Calculated properties

Formula, Case, Method, Remark, Result
hexagonal lanthanum(III) oxide, "C–vacancy defect pair (C_{O}–V_{O}), most stable configuration on the diffusion path", HSE, a rival form or path lies close; not checked against measurements, lowest principal value of the elastic dipole (positive if it expands the crystal) (charge 0) 3.9 eV; middle principal value of the elastic dipole (positive if it expands the crystal) (charge 0) 7.6 eV; highest principal value of the elastic dipole (positive if it expands the crystal) (charge 0) 8.5 eV
carbon-bridged OSG (SiCOH) with bridging CH2:O = 1:3 (model Si32C16O48H32), "reaction Si-C + H2O → Si-OH + H-C of one molecule with one Si-C bond, one bond selected for low ETS, r = 1.86 Å, θ(Si–C–X) = 110°/110°/112°, nearest neighbors of attacked Si: 3 O and 1 C, of leaving C: 2 H and 2 Si", r2SCAN+rVV10, "barely checked against measurements; the glass is a bond-switching model; probably about 0.2 eV too low, to judge by coupled cluster on molecules", transition-state energy (relative to the free gas and the empty glass) 1.47 eV; activation barrier (from the molecule's lowest state beside the bond) 1.99 eV